| Crystal | Space group | Method | Remark | Result |
|---|---|---|---|---|
| trigonal ordered Ta<sub>0.5</sub>Nb<sub>0.5</sub>P | P3m1, trigonal | r2SCAN meta-GGA | doubtful | average DOS within approximately ±0.2 eV of the Fermi level 0.423 states/eV per atom |
| Al2TaSbO8 | Cm | GGA-PBE | doubtful | hole effective mass (harmonic mean over directions) 3.362 m0 |
| orthorhombic CSi<sub>2</sub>O<sub>6</sub> | C222, orthorhombic | GGA-PBEsol | - | calculated energy gap 5.9 eV |
| SnCdZn4O6 | R3 | CHGNet 0.3.0 (machine-learned potential) | - | bulk elastic modulus 89 GPa |